{"formula": "tetragonal La6Co13Bi", "sg": "No. 140", "xc": "r2SCAN", "formation energy [eV/atom]": -0.15}
{"formula": "alpha-manganese arsenide", "xc": "r2SCAN", "states at the Fermi level per eV per atom of its element (Mn 3d)": 0.42, "states at the Fermi level per eV per atom of its element (As 4s)": 0.022, "states at the Fermi level per eV per atom of its element (As 4p)": 0.30}